{"compound": "zinc-blende BePo", "space_group": "F-43m", "method": "DFT-r2SCAN", "energy of formation [eV per atom]": -0.14}
{"compound": "InAsTe3", "space_group": "P21/m, No. 11", "method": "r²SCANh", "energy of formation [eV per atom]": -0.20}
{"compound": "Cd3Te2S", "space_group": "P3m1", "method": "DFT-r2SCAN", "energy of formation [eV per atom]": -0.61}
{"compound": "CuMg14AlO16", "space_group": "Pmmm", "method": "DFT-HSE06", "energy of formation [eV per atom]": -2.67}
{"compound": "AgAlSeS", "space_group": "Cc", "method": "HSE06+D3", "energy of formation [eV per atom]": -0.79}
{"compound": "I-copper tungsten sulfide", "space_group": "I-42m, No. 121", "method": "r²SCAN+D4", "energy of formation [eV per atom]": -0.53}
{"compound": "BaPt2Sn2", "space_group": "P4/nmm, No. 129", "method": "DFT-r2SCAN", "energy of formation [eV per atom]": -0.86}
{"compound": "La6Ir2Pt", "space_group": "P-31m, No. 162", "method": "DFT-r2SCAN", "energy of formation [eV per atom]": -0.73}
{"compound": "TiZn2Ge", "space_group": "P4/mmm, No. 123", "method": "DFT-r2SCAN", "energy of formation [eV per atom]": -0.31}
{"compound": "AlGeTe3", "space_group": "P-31m", "method": "r²SCAN+D4", "energy of formation [eV per atom]": -0.30}
{"compound": "As2Te2Se", "space_group": "R-3m, No. 166", "method": "r²SCAN+D4", "energy of formation [eV per atom]": -0.04}
{"compound": "BeZnGe2As4", "space_group": "I-4, No. 82", "method": "DFT-r2SCAN", "energy of formation [eV per atom]": -0.23}
{"compound": "Li2Ni12P7", "space_group": "P-6, No. 174", "method": "r²SCAN+rVV10", "energy of formation [eV per atom]": -0.61}
{"compound": "Er2FeGe4", "space_group": "Amm2, No. 38", "method": "r²SCAN+rVV10", "energy of formation [eV per atom]": -0.59}
{"compound": "pyrochlore samarium zirconate", "method": "r²SCANh", "energy of formation [eV per atom]": -3.81, "observed": "formation enthalpy = -973 kcal/mol, or -3.84 eV/atom (298 K)"}
{"compound": "Nb3N2", "space_group": "R-3c, No. 167", "method": "DFT-r2SCAN", "energy of formation [eV per atom]": -1.13}